Simulation summary

A Ga atom (bonded to 4 O; 3.13 Å from the defect) at an O vacancy (charge 0; the missing O was bonded to 2 In and 1 Ga; nearest metals In at 2.4 Å, In at 2.5 Å, Ga at 3.1 Å, Ga at 3.4 Å and In at 3.5 Å) in amorphous InGaZnO₄ with a low mass density of 5.24 g cm⁻³ was studied in LAK on r2SCAN geometries (remark: such values missed their lab check; a learned potential made the glass; the sign means little, as η is near 1), where its C_Q (e²qQ/h) of ⁷¹Ga equals -14.6 MHz.